When Sr₂CeO₄ (No. 55) is calculated with r2SCAN meta-GGA, the Frohlich constant for electrons is 14.1, the dimensionless Fröhlich hole–phonon coupling constant is 4.63, the hole polaron binding energy is 299 meV and the average LO phonon energy is 60 meV.
We ran r2SCAN meta-GGA on Na₅Nd₄Ge₄O₁₆F (No. 82) and found that its Frohlich constant for electrons is 2.79, its stabilisation energy of the electron polaron is 144 meV, its polaron mass for electrons is 0.82 m₀, its dimensionless Fröhlich hole–phonon coupling constant is 13.7 and its average LO phonon energy is 50 meV.